DFT results

When InRb$_{2}$P$_{2}$S$_{7}$ [C2/m, monoclinic] is calculated with r2SCAN+rVV10, the formation enthalpy is -0.85 eV atom⁻¹.

We ran r2SCAN on Y$_{4}$Ge$_{5}$Si$_{2}$ [P2/m, monoclinic] and found that its L* is 81, its CIE 1976 a* coordinate is 1, its yellowness (b*) is 4 and its C* (CIELAB color) is 4.